Simulation summary

[r²SCAN+rVV10] BaAu2SbSe4 (I222): net magnetic moment μ = 0.11 μB/atom